r²SCAN+rVV10 predicts that FrNa2NbSe4 (I-42m, no. 121) has a field gradient Vzz (Nb) of -2.12 ×10²¹ V/m², a field gradient's asymmetry (Nb) of 0.00, a quadrupole coupling size (Nb) of 16.4 MHz, a highest NQR line (Nb) of 2.74 MHz, a field gradient Vzz (Se) of 1.79 ×10²¹ V/m² and a field gradient's asymmetry (Se) of 0.82.